Calculated properties

Crystal; Symmetry; Functional; Result
C₁₂H₈CoN₄O₂; P2₁/c; r2SCAN+rVV10; "stiffness coefficient c44 35.8 GPa; stiffness coefficient c55 23.3 GPa; stiffness coefficient c66 13.5 GPa; stiffness coefficient c15 24.2 GPa; stiffness coefficient c25 19.5 GPa; stiffness coefficient c35 26.5 GPa"
intermetallic Ba₃MgZn; Cmcm; r²SCAN; "reflectance at a wavelength of 450 nm 52 %; reflectance at a wavelength of 550 nm 55 %; reflectance at a wavelength of 633 nm 50 %; reflectance at a wavelength of 650 nm 53 %"
calcium tantalum oxide (CaTa₂O₆); C2/m; r²SCAN; "average QTAIM charge of Ca 1.67 e; average QTAIM charge of Ta 2.96 e; average QTAIM charge of O -1.27 e"
manganese rhodium oxide (MnRh₂O₆); P4₂/mnm; r2SCAN+U; "avg. Bader vol. (Mn) 6.8 Å³; avg. Bader vol. (Rh) 10.5 Å³; avg. Bader vol. (O) 10.4 Å³"
intermetallic Mg₂ZnSn₂; Ibam; r²SCAN; "electron occupation of the 3d subshell per zinc atom 10; normalized first moment of the occupied Zn 3d projected density of states about E_F -7.69 eV; electron occupation of the 5s subshell per tin atom 1.8; normalized first moment of the occupied Sn 5s projected density of states about E_F -7.08 eV; electron occupation of the 5p subshell per tin atom 3.5; normalized first moment of the occupied Sn 5p projected density of states about E_F -2.42 eV"
RhAgSn4; I4/mcm; r²SCAN; formation energy -0.13 eV/atom
EuAl₂CmO₆; Imm2; HSE06; theoretical min. direct gap 2.28 eV
BaMg3Rh2; Cmcm; r²SCAN; resistivity × MFP, worst axis 38.3 ×10⁻¹⁶ Ω m²